DFT results

According to r²SCAN, the (Mg<sub>Si</sub>–C<sub>O</sub>) defect complex in low quartz (silicon dioxide) (in its lowest form at each charge) (remark: the spin is unsure; depends on the cell's size; its two charges lie on unlike sites or axes; not checked against measurements) has a pressure dependence of the (0/-1) level above E<sub>V</sub>, d(E<sub>T</sub> − E<sub>V</sub>)/dP of 53 meV/GPa and a linear pressure coefficient of E<sub>CBM</sub> − ε(0/-1) of 40 meV/GPa.
At the DD-r2SCAN level, a Mn<sub>Al</sub> center in rhombohedral lanthanum aluminum oxide [R-3c, #167] (in its lowest form at each charge) (remark: rough, as the host's stress is far from linear; not checked against measurements) shows a pressure dependence of the (0/-1) level above E<sub>V</sub>, d(E<sub>T</sub> − E<sub>V</sub>)/dP of 45 meV/GPa and a linear pressure coefficient of E<sub>CBM</sub> − ε(0/-1) of -54 meV/GPa.